DFT results

Task: estimate the CCSD(T)//ωB97X-D3(BJ) result for the dissociative attachment process e + InF2(NH2) → F⁻ + InF(NH2) in the gas phase (remark: not checked against measurements).
Answer: thermodynamic threshold energy at 0 K 1.34 eV

Task: estimate the r2SCAN-D4//ωB97X-D3(BJ) result for NH2⁻ formation from Ru(NH2)2 by gas-phase DEA with loss of neutral Ru(NH2) (remark: not checked against measurements; a ground state's spin is unsure).
Answer: thermodynamic threshold energy at 0 K 2.67 eV

Q: What does ωB97M-V//ωB97X-D3(BJ) give for the gas-phase ion-pair formation e⁻ + Sn(nBu)Cl2 → Sn(nBu)Cl⁺ + Cl⁻ + e⁻ (remark: not checked against measurements)?
A: The thermodynamic threshold energy at 0 K is 6.92 eV.

Task: estimate the PBE0-D3(BJ)//ωB97X-D3(BJ) result for the dissociative attachment process e + SnH3F → F⁻ + SnH3 in the gas phase (remark: not checked against measurements).
Answer: thermodynamic threshold energy at 0 K 1.65 eV

Q: What does ωB97M-V//ωB97X-D3(BJ) give for the gas-phase dissociative ionization e⁻ + nPrOH → nPr + OH⁺ + 2 e⁻ (parent molecule: 1-propanol)?
A: The thermodynamic threshold energy at 0 K is 16.95 eV.

Task: estimate the ωB97M-V//ωB97X-D3(BJ) result for the gas-phase dissociative ionization e⁻ + AsPhCl2 → AsPhCl + Cl⁺ + 2 e⁻ (remark: not checked against measurements).
Answer: thermodynamic threshold energy at 0 K 16.18 eV

Task: estimate the B2GP-PLYP-D3(BJ)//ωB97X-D3(BJ) result for the gas-phase electron-impact dissociative ionization YH2(OH) + e⁻ → H⁺ + YH(OH) + 2e⁻ (remark: not checked against measurements).
Answer: thermodynamic threshold energy at 0 K 16.49 eV

Task: estimate the r2SCAN-D4//ωB97X-D3(BJ) result for the dipolar dissociation (DD) channel e⁻ + WCl4Br → Cl⁻ + [WCl3Br]⁺ + e⁻ (gas phase) (remark: not checked against measurements).
Answer: thermodynamic threshold energy at 0 K 7.21 eV

Q: What does ωB97M-V//ωB97X-D3(BJ) give for the gas-phase dissociative ionization e⁻ + AlH2(vinyl) → AlH(vinyl)⁺ + H + 2 e⁻ (remark: not checked against measurements)?
A: The thermodynamic threshold energy at 0 K is 10.19 eV.

Task: estimate the PBE0-D3(BJ)//ωB97X-D3(BJ) result for the gas-phase dissociative ionization e⁻ + nBu → nPr + CH2⁺ + 2 e⁻ (parent molecule: butyl radical) (remark: not checked against measurements).
Answer: thermodynamic threshold energy at 0 K 14.63 eV

Task: estimate the CCSD(T)//ωB97X-D3(BJ) result for the EI fragmentation of gaseous Sb(NH2) to Sb⁺ (Sb(NH2) + e⁻ → Sb⁺ + NH2 + 2e⁻) (remark: not checked against measurements; a ground state's spin is unsure; an atom's spin-orbit lowering may be too small).
Answer: thermodynamic threshold energy at 0 K 10.96 eV

Q: What does ωB97M-V//ωB97X-D3(BJ) give for the gas-phase dissociative electron attachment e⁻ + Br2 → Br⁻ + Br (parent molecule: bromine) (remark: not checked against measurements)?
A: The thermodynamic threshold energy at 0 K is -1.44 eV.

Task: estimate the CCSD(T)//ωB97X-D3(BJ) result for dissociative ionization of gaseous PtH by electron impact to give Pt + H⁺ + 2 e⁻ (remark: not checked against measurements; a ground state's spin is unsure).
Answer: thermodynamic threshold energy at 0 K 17.08 eV

Task: estimate the CCSD(T)//ωB97X-D3(BJ) result for dissociative electron attachment to gas-phase PdI producing Pd⁻ and I (remark: not checked against measurements; includes a large, rough spin-orbit shift).
Answer: thermodynamic threshold energy at 0 K 1.49 eV

Task: estimate the ωB97M-V//ωB97X-D3(BJ) result for the gas-phase ion-pair formation e⁻ + WOCl4(OMe2) → WOCl4⁻ + Me2O⁺ + e⁻ (remark: not checked against measurements).
Answer: thermodynamic threshold energy at 0 K 6.64 eV

Q: What does B2GP-PLYP-D3(BJ)//ωB97X-D3(BJ) give for the gas-phase dissociative ionization e⁻ + PMe2Ph → PMePh + CH3⁺ + 2 e⁻ (remark: not checked against measurements)?
A: The thermodynamic threshold energy at 0 K is 12.72 eV.